Simulation summary

With r2SCAN, we obtain for the titanium phosphide TiP₂ (Pnma) a r2SCAN resistivity of a square wire of width 8 nm at 300 K, including any spin-orbit correction of 65.7 μΩ·cm, a τ_Drude (300 K, r2SCAN, SOC-corrected where applicable) of 21.0 fs, an electrical resistivity due to phonon scattering at 77 K in the Ziman approximation, using r2SCAN with any correction for spin-orbit interaction of 3.67 μΩ·cm, a ħω_p (r2SCAN, incl. any SOC correction) of 2.23 eV, a phonon-limited TCR at 300 K (r2SCAN, including any SOC correction) of 0.416 % per K and a ratio of the resistivity along the least conductive direction to that along the most conductive of 2.45.
With r2SCAN, we obtain for PrAl2Si2 (P-3m1) a r2SCAN resistivity of a square wire of width 8 nm at 300 K, including any spin-orbit correction of 24.1 μΩ·cm, a Drude scattering time τ at 300 K of 13.3 fs, an electrical resistivity due to phonon scattering at 77 K in the Ziman approximation, using r2SCAN with any correction for spin-orbit interaction of 2.46 μΩ·cm, an unscreened plasma frequency ωp from the r²SCAN functional of 4.48 eV, a phonon-limited TCR at 300 K (r2SCAN, including any SOC correction) of 0.386 % per K and a resistivity anisotropy ρ_max/ρ_min (r2SCAN, with any spin-orbit correction) of 7.01.
With r2SCAN, we obtain for intermetallic Sr₂Zn₃ (Cmcm) a r2SCAN resistivity of a square wire of width 8 nm at 300 K, including any spin-orbit correction of 37.5 μΩ·cm, a Drude scattering time τ at 300 K of 7.61 fs, an electrical resistivity due to phonon scattering at 77 K in the Ziman approximation, using r2SCAN with any correction for spin-orbit interaction of 7.68 μΩ·cm, an unscreened plasma frequency ωp from the r²SCAN functional of 4.19 eV, a phonon-limited TCR at 300 K (r2SCAN, including any SOC correction) of 0.344 % per K and a resistivity anisotropy ρ_max/ρ_min (r2SCAN, with any spin-orbit correction) of 1.93.
Calculations on the titanium gallium nitride Ti₄GaN₂ (Cmcm) with r2SCAN yield a r2SCAN resistivity of a square wire of width 8 nm at 300 K, including any spin-orbit correction of 26.1 μΩ·cm, a τ_Drude (300 K, r2SCAN, SOC-corrected where applicable) of 14.6 fs, a resistivity due to phonon scattering at 77 K, calculated with Ziman's formula of 2.92 μΩ·cm, a ħω_p (r2SCAN, incl. any SOC correction) of 3.07 eV, a phonon-limited TCR at 300 K (r2SCAN, including any SOC correction) of 0.431 % per K and a resistivity anisotropy ρ_max/ρ_min (r2SCAN, with any spin-orbit correction) of 4.02.
With r2SCAN, we obtain for C₂GeNb₄ (Cmcm) a r2SCAN resistivity of a square wire of width 8 nm at 300 K, including any spin-orbit correction of 54.8 μΩ·cm, a τ_Drude (300 K, r2SCAN, SOC-corrected where applicable) of 9.7 fs, an electrical resistivity due to phonon scattering at 77 K in the Ziman approximation, using r2SCAN with any correction for spin-orbit interaction of 5.80 μΩ·cm, a ħω_p (r2SCAN, incl. any SOC correction) of 3.26 eV, a phonon-limited TCR at 300 K (r2SCAN, including any SOC correction) of 0.401 % per K and a ratio of the resistivity along the least conductive direction to that along the most conductive of 1.54.
Calculations on Ti3CN2 (P-3m1) (spin-orbit: if heavy) with r2SCAN yield a r2SCAN resistivity of a square wire of width 8 nm at 300 K, including any spin-orbit correction of 26.8 μΩ·cm.
Calculations on intermetallic Ba₃Zn₄ (Immm) (spin-orbit: if heavy) with r2SCAN yield a r2SCAN resistivity of a square wire of width 8 nm at 300 K, including any spin-orbit correction of 75.9 μΩ·cm.
With r2SCAN, we obtain for Zr8O3N2 (R-3m) (spin-orbit: if heavy) a r2SCAN resistivity of a square wire of width 8 nm at 300 K, including any spin-orbit correction of 105.2 μΩ·cm.
With r2SCAN, we obtain for the zirconium nitride Zr₆N₅ (C2/m) a r2SCAN resistivity of a square wire of width 8 nm at 300 K, including any spin-orbit correction of 53.8 μΩ·cm, a τ_Drude (300 K, r2SCAN, SOC-corrected where applicable) of 7.9 fs, an electrical resistivity due to phonon scattering at 77 K in the Ziman approximation, using r2SCAN with any correction for spin-orbit interaction of 3.61 μΩ·cm, a ħω_p (r2SCAN, incl. any SOC correction) of 3.82 eV, a phonon-limited TCR at 300 K (r2SCAN, including any SOC correction) of 0.439 % per K and a resistivity anisotropy ρ_max/ρ_min (r2SCAN, with any spin-orbit correction) of 1.42.
With r2SCAN, we obtain for intermetallic Sc₃Rh₄Al (P4/mmm) (spin-orbit: if heavy) a r2SCAN resistivity of a square wire of width 8 nm at 300 K, including any spin-orbit correction of 18.4 μΩ·cm.
Calculations on the titanium zinc boride Ti₃ZnB₄ (Pmmm) with r2SCAN yield a r2SCAN resistivity of a square wire of width 8 nm at 300 K, including any spin-orbit correction of 30.4 μΩ·cm, a τ_Drude (300 K, r2SCAN, SOC-corrected where applicable) of 35.7 fs, a resistivity due to phonon scattering at 77 K, calculated with Ziman's formula of 0.90 μΩ·cm, a ħω_p (r2SCAN, incl. any SOC correction) of 2.85 eV, a phonon-limited TCR at 300 K (r2SCAN, including any SOC correction) of 0.505 % per K and a resistivity anisotropy ρ_max/ρ_min (r2SCAN, with any spin-orbit correction) of 2.50.
With r2SCAN, we obtain for the aluminum silicide Al₈Si (I4/mmm) a r2SCAN resistivity of a square wire of width 8 nm at 300 K, including any spin-orbit correction of 11.9 μΩ·cm, a τ_Drude (300 K, r2SCAN, SOC-corrected where applicable) of 9.5 fs, an electrical resistivity due to phonon scattering at 77 K in the Ziman approximation, using r2SCAN with any correction for spin-orbit interaction of 0.48 μΩ·cm, a ħω_p (r2SCAN, incl. any SOC correction) of 10.83 eV, a phonon-limited temperature coefficient of resistivity α (300 K) of 0.389 % per K and a resistivity anisotropy ρ_max/ρ_min (r2SCAN, with any spin-orbit correction) of 1.03.